Calculated properties

## Si2Ti (Cmcm), C49 structure with a < c < b, shear stress on (010) along [100] only, all other components zero
RPBE results
remark: past the first instability in r2SCAN
shear stress (true) at 21% applied shear strain: 14.8 GPa
shear stress (true) at 22.8% applied shear strain: 14.8 GPa
shear stress (true) at 23.6% applied shear strain: 14.7 GPa
shear stress (true) at 24.5% applied shear strain: 12.7 GPa

## Al3Ta (I4/mmm), D0₂₂ lattice at a fixed pressure of 8 GPa, sheared on the (001) plane along [010], other stress components relaxed, stress and strain referenced to the compressed state
DFT-r2SCAN results
shear stress (true) at 21% applied shear strain: 21.7 GPa

## Al3Ni (Pnma), cementite structure with lattice parameters c < a < b, shear on the (110) plane in the [001] direction, remaining stresses relaxed to zero
RPBE results
shear stress (true) at 1.4% applied shear strain: 1.00 GPa
shear stress (true) at 3.5% applied shear strain: 2.45 GPa
shear stress (true) at 7% applied shear strain: 4.56 GPa
shear stress (true) at 8.8% applied shear strain: 5.40 GPa
shear stress (true) at 10.5% applied shear strain: 6.13 GPa
shear stress (true) at 12.2% applied shear strain: 6.71 GPa

## RuSi (Pm-3m), [001] shear on (110) at fixed hydrostatic p = 4 GPa, other σij relaxed, σ and ε taken with respect to the unsheared state at p
RPBE results
remark: past the first instability in r2SCAN
shear stress (true) at 14% applied shear strain: 11.7 GPa
shear stress (true) at 17.5% applied shear strain: 13.7 GPa
shear stress (true) at 21% applied shear strain: 15.0 GPa
shear stress (true) at 24.5% applied shear strain: 15.6 GPa
shear stress (true) at 28% applied shear strain: 15.9 GPa
shear stress (true) at 31.5% applied shear strain: 15.9 GPa

## Sn (I4_1/amd), A5 (β-Sn) structure, shear system (010)[001], other stress components free to relax
DFT-r2SCAN results
remark: so low a stress is rough, and there may be a later peak
shear stress (true) at 1.4% applied shear strain: 0.39 GPa
shear stress (true) at 3.5% applied shear strain: 0.93 GPa
shear stress (true) at 5.2% applied shear strain: 1.30 GPa
shear stress (true) at 6.1% applied shear strain: 1.43 GPa
shear stress (true) at 7% applied shear strain: 1.49 GPa
shear stress (true) at 7.4% applied shear strain: 1.48 GPa

## CSi (F-43m), pure shear stress on the (001) plane in the [110] direction
DFT-PBEsol results
shear stress (true) at 21% applied shear strain: 42.9 GPa
shear stress (true) at 24.5% applied shear strain: 46.7 GPa
shear stress (true) at 28% applied shear strain: 49.3 GPa
shear stress (true) at 29.8% applied shear strain: 49.4 GPa
shear stress (true) at 30.6% applied shear strain: 48.9 GPa
shear stress (true) at 31.5% applied shear strain: 47.3 GPa

## Ge (Fd-3m), periodically ordered alloy containing 1 In_Ge per 16 Ge lattice sites, F-43m Ge15In cell, zero net charge, (111)[11-2] shear deformation with all other strains free to relax
DFT-PBEsol results
shear stress (true) at 1.4% applied shear strain: 0.36 GPa
shear stress (true) at 3.5% applied shear strain: 0.94 GPa
shear stress (true) at 7% applied shear strain: 1.83 GPa
shear stress (true) at 10.5% applied shear strain: 2.67 GPa
shear stress (true) at 14% applied shear strain: 3.33 GPa
shear stress (true) at 17.5% applied shear strain: 3.83 GPa

## NSc (Fm-3m), pure shear stress on the (001) plane in the [110] direction
DFT-PBEsol results
shear stress (true) at 1.4% applied shear strain: 2.39 GPa
shear stress (true) at 3.5% applied shear strain: 5.93 GPa
shear stress (true) at 7% applied shear strain: 11.6 GPa
shear stress (true) at 10.5% applied shear strain: 16.8 GPa
shear stress (true) at 14% applied shear strain: 21.4 GPa
shear stress (true) at 17.5% applied shear strain: 25.1 GPa

## CW (P-6m2), WC-type phase, under pure shear stress on (0001) along [2-1-10]
DFT-r2SCAN results
remark: past the first instability in r2SCAN
shear stress (true) at 17.5% applied shear strain: 42.9 GPa
shear stress (true) at 21% applied shear strain: 45.4 GPa
shear stress (true) at 24.5% applied shear strain: 46.2 GPa
shear stress (true) at 26.2% applied shear strain: 45.2 GPa
shear stress (true) at 28% applied shear strain: 43.0 GPa

## MoSi2 (P6_222), C40 phase, pure shear stress on the (0001) plane in the [-12-10] direction
RPBE results
remark: treated as a metal, though r2SCAN gives it a small gap
shear stress (true) at 19.2% applied shear strain: 22.8 GPa
shear stress (true) at 20.1% applied shear strain: 23.2 GPa
shear stress (true) at 21% applied shear strain: 23.0 GPa
shear stress (true) at 21.4% applied shear strain: 21.2 GPa
shear stress (true) at 21.9% applied shear strain: 14.2 GPa
shear stress (true) at 22.8% applied shear strain: 11.9 GPa

## ZrAl3 (I4/mmm), D023 structure, in shear on (001) along [110], other stresses relaxed
DFT-PBEsol results
shear stress (true) at 19% applied shear strain: 12.7 GPa
shear stress (true) at 21% applied shear strain: 12.4 GPa
shear stress (true) at 24.5% applied shear strain: 11.2 GPa

## Al3Sc (Pm-3m), L12, (001)[100] shear, remaining stress components relaxed to zero
DFT-PBEsol results
shear stress (true) at 21% applied shear strain: 9.59 GPa

## O3Y2 (Ia-3), C-type structure, [100] shear on the (011) plane, all other stress components zero
DFT-r2SCAN results
shear stress (true) at 1.4% applied shear strain: 1.05 GPa
shear stress (true) at 3.5% applied shear strain: 2.60 GPa
shear stress (true) at 7% applied shear strain: 5.16 GPa
shear stress (true) at 10.5% applied shear strain: 7.63 GPa
shear stress (true) at 14% applied shear strain: 9.94 GPa
shear stress (true) at 17.5% applied shear strain: 12.0 GPa

## AsIn (F-43m), pure shear stress on the (111) plane in the [1-10] direction
DFT-PBEsol results
shear stress (true) at 21% applied shear strain: 3.38 GPa
shear stress (true) at 24.5% applied shear strain: 3.59 GPa
shear stress (true) at 28% applied shear strain: 3.67 GPa
shear stress (true) at 31.5% applied shear strain: 3.59 GPa